Within r2SCAN molecular dynamics, one impact of a neutral 25 eV Ar atom on HCl-dosed α-quartz SiO$_2$(0001) (9.7 geminal silanols nm⁻², 5.6 HCl nm⁻²) (perpendicular incidence, target point 0.1 Å from the highest Si, line 1.22 Å from Cl lying 0.6 Å above the top and 0.10 Å from Si lying 1.1 Å below the top, substrate at 0 K, depth zero at the host's highest atom and negative above it) (remark: the total energy wasn't well conserved; one trajectory, not a mean) is found to have a kinetic energy of the projectile (at 1.2 fs) of 25.01 eV, a kinetic energy of the projectile (at 7.1 fs) of 24.90 eV, a kinetic energy of the projectile (at 13 fs) of 24.05 eV, a kinetic energy of the projectile (at 19 fs) of 20.16 eV, a kinetic energy of the projectile (at 24.1 fs) of 14.71 eV and a kinetic energy of the projectile (at 26.9 fs) of 12.78 eV.